Simulation summary

crystal & symmetry & method & bulk modulus [GPa] \\
\hline
Zr$_{2}$TaS$_{6}$ & C2/m, No. 12 & rVV10 & 42 \\
BaPt$_{2}$Cu$_{2}$Au & Cccm, No. 66 & PBEsol & 122 \\
HfTi$_{2}$Te$_{6}$ & P-31m, No. 162 & rVV10 & 32 \\
ZrTa$_{5}$C$_{6}$ & Cmmm, No. 65 & PET-MAD-S 1.6 (machine-learned potential) & 247 \\